| formula | system | functional | remark | result |
|---|---|---|---|---|
| gas-phase ligand exchange Ir(Me-amd)(CO)2 + AlCl3 → IrCl(CO)2 + Al(Me-amd)Cl2 | Me-amd: N,N'-dimethylacetamidinate | PBE0-D3(BJ)//ωB97X-D3(BJ) | not checked against measurements | transition-state enthalpy at 298 K (relative to the separated reactants, singlet path, step 1 of 2) -119.8 kJ/mol |
| gas-phase ligand transfer Ta(N(CH3)2)5 + SiH2Cl2 -> TaH(N(CH3)2)4 + SiHCl2N(CH3)2 | - | PW6B95-D3(BJ)//ωB97X-D3(BJ) | not checked against measurements | transition-state enthalpy at 298 K (relative to the separated reactants, singlet path, step 1 of 2) -0.4 kJ/mol |
| gas-phase reaction IrCl3 + N2H4 → Ir(NH2NH)Cl2 + HCl | - | CCSD(T)//ωB97X-D3(BJ) | the same calculation in ωB97M-V missed its lab check on activation energies; strong spin-orbit coupling is left out; its basis overbinds saddles with such heavy atoms, so the barrier is probably too low | transition-state enthalpy at 298 K (relative to the separated reactants, triplet path, step 2 of 2) -69.8 kJ/mol |
| the gas-phase ligand exchange Mo(CH2CHCH2)Cp(CO)2 + GeH4 → MoHCp(CO)2 + GeH3CH2CHCH2 | - | PW6B95-D3(BJ)//ωB97X-D3(BJ) | not checked against measurements | transition-state enthalpy at 298 K (relative to the separated reactants, singlet path, step 2 of 2) 159.0 kJ/mol |
| gas-phase reaction RhF6 + CH3CH2OH → Rh(CH3CH2O)F5 + HF | - | PBE0-D3(BJ)//ωB97X-D3(BJ) | the same calculation in ωB97M-V missed its lab check on activation energies; spin-contaminated | transition-state enthalpy at 298 K (relative to the separated reactants, doublet path, step 1 of 2) -73.8 kJ/mol |
| exchange reaction WH(O)2Cl(g) + AlH3(g) → WH2(O)2(g) + AlH2Cl(g) | - | CCSD(T)//ωB97X-D3(BJ) | not checked against measurements; its basis overbinds saddles with such heavy atoms, so the barrier is probably too low | transition-state enthalpy at 298 K (relative to the separated reactants, singlet path, step 2 of 2) -117.7 kJ/mol |
| gas-phase reaction Ru(C2H5)Cp(CO)2 + Si(OH)(OSiH3)3 → Ru(C2H5)(OH)(CO)2 + Si(OSiH3)3(cyclo[CHCHCHCHCH]) | second reactant: a molecular model of a lone silanol; surface modeled: silica | PW6B95-D3(BJ)//ωB97X-D3(BJ) | not checked against measurements; another of the model's groups binds in the highest saddle, which may lie too low | transition-state enthalpy at 298 K (relative to the separated reactants, singlet path, step 2 of 2) 176.3 kJ/mol |
| vapor-phase oxidative addition (OA) step RuCl4 + N2H4 → Ru(NH2)2Cl4 | - | ωB97M-V//ωB97X-D3(BJ) (ωB97X-V for some structures) | this method missed its lab check on activation energies; DFT didn't confirm the whole path; a ground state's spin is unsure; spin-contaminated; a lower saddle may exist | transition-state enthalpy at 298 K (relative to the separated reactants, singlet path, step 1 of 2) -78.9 kJ/mol |